Crystal; Symmetry; Case; Functional; Remark; Result
perovskite KVF3; -; -; r²SCAN; not the ground state; largest local spin magnetic moment μ_spin 2.417 μ_B
PdNi2B; Cmcm; (001) slab, 13.3 Å thick film; HSE; -; theoretical energy band gap 0.00 eV
Nb4WSi3; I4/mcm; (101) surface, 11.2 Å film; MACE-MPA-0 (machine-learned potential); -; surface energy σ 2.26 J/m^2
TiNi2Al3; P4/mmm; Ta substituting for Ti, substituted fraction x = 1/4; HSE; -; N(E) within ~0.4 eV of EF 0.358 states/eV per atom
Na2MgAlF7; Imma; O substituting for F (next to 1 Al), substituted fraction x = 1/28; SevenNet-0 (machine-learned potential); -; energy of substitution 4.00 eV
La13Zn2; P-1; Au substituting for Zn, substituted fraction x = 1/4; r²SCAN; -; energy of substitution -1.05 eV
V5Sn; Cmmm; -; GGA-PBEsol; -; "N(E) within ~0.2 eV of EF 0.921 states/eV per atom; G_VRH 74.50 GPa; E_VRH 196.7 GPa; Poisson's ratio (Voigt–Reuss–Hill average) 0.320; aggregate compressional wave velocity VP 6.203 km s⁻¹; polycrystalline transverse sound velocity 3.192 km s⁻¹"
HgZn7SeTe7; Pm; neutral Zn vacancy (site 2 of 7), pure-element reservoirs, 32-atom supercell; r²SCAN; -; formation energy E_f 2.46 eV
Ta2InSe2S2; Imm2; (100) surface, 5.1 Å film; GGA-PBEsol; doubtful; WF 4.47 eV
Bi2Te3-type In2Te3; -; Hg substituting for In, substituted fraction x = 1/14; PET-OMat-S (machine-learned potential); doubtful: it includes the strain energy of another functional's geometry; energy of substitution 0.89 eV
HfTi2VO8; Cm; S substituting for O (site 2 of 8), substituted fraction x = 1/32; r²SCAN; -; "total magnetization of the cell 4 μ_B; largest local spin magnetic moment μ_spin 0.807 μ_B"
LaZrPd2; -; slab model of the (110) surface, ~7 Å thick, indexed on the ordered crystal's axes; BLYP; -; WF 2.09 eV
NaAuGe; Imm2; neutral Au vacancy, supercell of 24 atoms; r2SCAN+SOC; -; N(E) within ~0.4 eV of EF 0.282 states/eV per atom
CeRhIn5; P4/mmm; Au substituting for Rh, 1 in 4; vdW-DF2; doubtful: it includes the strain energy of another functional's geometry; energy of substitution 0.71 eV
TiRu2Ge; -; (110) film, about 8 Å thick; GGA-PBEsol; -; WF 4.44 eV
Ti3GeO8; P2; neutral Ge-on-Ti antisite (site 3 of 3), pure-element reservoirs, 24-atom supercell; r²SCAN; -; formation energy E_f 4.89 eV